Calculations on a neutral Pd interstitial in Sn2Au2Pd [C2/c, monoclinic] (30 atoms per supercell) with HSE12s yield a density of states within about 0.4 eV of the Fermi level of 0.302 states/eV per atom.

With LDA, we obtain for Sn substituting for Sb (site 4 of 5) in Al3Ga3PSb5 [Pmm2, orthorhombic] (substituted fraction x = 1/10) (remark: doubtful) a net spin moment of the cell of 0.001 μB and a largest spin moment on one atom of 0.000 μB.

With GAM, we obtain for Al5Ni3Ru2 [Cmmm, orthorhombic] a density of states within about 0.2 eV of the Fermi level of 0.494 states/eV per atom.

With TASK, we obtain for a (0001) slab of AmCl3 [P63/m, hexagonal] (8.2 Å thick layer) a net magnetic moment of 1.50 μB per atom.

Calculations on a neutral Ta vacancy (next to 3 C and 3 N) in Ta2CN [P-3m1, trigonal] (32 atoms per supercell) with PBEsol yield a density of states within about 0.4 eV of the Fermi level of 0.434 states/eV per atom.

With PBEsol, we obtain for a (100) surface slab of Sn2NiAuBa (roughly 9 angstroms thick, using the ordered phase's crystallographic axes, outermost tin atoms replaced by silicon) a mean distance to the nearest neighbour of 2.658 Å, a height between the outermost atoms of 7.092 Å and a distance from a replaced site to the nearest atom of the rest of the film of 2.280 Å.

With HISS, we obtain for In2SSe2 [C2/m, monoclinic] a mean electron effective mass of 0.17 electron masses.

Calculations on a (100) surface slab of Ga2Pt2Ca (roughly 8 angstroms thick, using the ordered phase's crystallographic axes, outermost calcium atoms replaced by strontium) with HSE06 yield a work function of 3.55 eV.

With PBEsol, we obtain for Ag3Pt [P-6m2, hexagonal] a bulk modulus of 154 GPa.

With PBEsol, we obtain for Ca2Sr2S3O [Imm2, orthorhombic] a volume of 22.5 Å³ per atom.

With r2SCAN, we obtain for a neutral Pt vacancy (next to 4 Co, 3 Fe and 5 Pt) in Pt2CoFe [Cm, monoclinic] (36 atoms per supercell) (remark: doubtful: this method may have relaxed the cell to another structure than the given one) a density of states within about 0.4 eV of the Fermi level of 0.605 states/eV per atom, a spin polarisation near the Fermi level of -52.92 %, a net spin moment of the cell of 53.16 μB and a largest spin moment on one atom of 3.320 μB.

Calculations on Sb substituting for Sn in stannite SnZnAg2Te4 (substituted fraction x = 1/4) with HSE06 yield a computed gap between filled and empty levels of 0.000 eV.

Calculations on Cu2Ag2Pt3 [C2/m, monoclinic] with HSE06 yield a computed band gap of 0.00 eV.

Calculations on V2Rh3Pt [Cmmm] with AM05 yield a density of states within about 0.4 eV of the Fermi level of 0.970 states/eV per atom.

With GAM, we obtain for Al2PtNiCo3Ti3 [Cm, monoclinic] a computed band gap of 0.00 eV.

Calculations on a (11-20) slab of CdPb4STe4 [R-3m, rhombohedral] (8.8 Å thick layer) with HSE12 (remark: doubtful: it includes the strain energy of another functional's geometry) yield a surface energy of 0.15 J/m².

With HSE06, we obtain for a (10-10) slab of RhKSe2 [P-3m1, trigonal] (16.5 Å thick layer) a surface energy of 0.46 J/m².

Calculations on a sheet of AsSeCl [P21/m] (2 layers) with HSE06+D3 yield an electron affinity of 4.75 eV.

Calculations on a (101) slab of Rh3TiSc2 [P4/mmm, tetragonal] (11.9 Å thick layer) with r2SCAN yield a surface energy of 2.10 J/m².

Calculations on a neutral Co vacancy (4-fold site) in Ti4Co7Ge6 [Im-3m] (34-atom cell, from the pure elements) with LDA (remark: doubtful: it includes the strain energy of another functional's geometry) yield a formation energy of 1.80 eV.

Calculations on the (110) surface of Ti3MoRh2 [P4/mmm] (6.6 Å film) with PBEsol yield a density of states within about 0.2 eV of the Fermi level of 1.022 states/eV per atom.

With PBEsol, we obtain for Al3PdCa2SrGe2 [Amm2, orthorhombic] a longitudinal speed of sound in a polycrystal of 5.381 km/s, a transverse speed of sound in a polycrystal of 3.233 km/s and an elastic Debye temperature of 387.4 K.

With vdW-DF-cx, we obtain for P substituting for Se (5-fold site) in Y2CaSe4 [P2/m, monoclinic] (substituted fraction x = 1/16) (remark: doubtful: the moment doesn't fit the electron count, so bands are partly filled on this k-mesh) a net spin moment of the cell of 0.874 μB and a largest spin moment on one atom of 0.426 μB.

With optPBE-vdW, we obtain for a neutral Sb vacancy (site 2 of 3) in CdSb6S8I4 [P-1, triclinic] (38-atom cell, chemical potentials of the pure elements) (remark: doubtful: it includes the strain energy of another functional's geometry) a formation energy of 2.43 eV.

Calculations on a (010) slab of Co5IrSc6 [Cmmm, orthorhombic] (13.1 Å thick layer) with SevenNet-0 (machine-learned potential) yield a surface energy of 1.55 J/m².

Calculations on a (100) slab of PdLaGe2Si [I4mm, tetragonal] (6.7 Å thick layer) with HSE12s yield a work function of 3.96 eV.

Calculations on the (100) surface of LiBaBi [P4/nmm] (10.0 Å film) with PET-OMAD-S (machine-learned potential) yield a surface energy of 0.57 J/m².

Calculations on a two-dimensional (2D) nanosheet of Sn2TeSe6 [C2/m, monoclinic] (2 ML) with rVV10 yield a computed smallest direct gap of 0.827 eV.

With r²SCAN+rVV10, we obtain for AuCuNi6Hf8 [Cm, monoclinic] (remark: doubtful: it includes the strain energy of another functional's geometry) an energy of mixing from Hf4Ni3Au and Hf4Ni3Cu in the Pm structure of -0.565 meV/atom.

With LDA, we obtain for Te substituting for Br (site 2 of 2) in CaHBr2 [P-1, triclinic] (substituted fraction x = 1/16) a net spin moment of the cell of 1 μB and a largest spin moment on one atom of 0.761 μB.

With PBEsol, we obtain for a (010) slab of InLaO3 [P21/m, monoclinic] (4.1 Å thick layer) a surface energy of 0.83 J/m².

Calculations on CoLaSi3 [I4mm, tetragonal] with PBEsol yield a density of states within about 0.4 eV of the Fermi level of 0.369 states/eV per atom.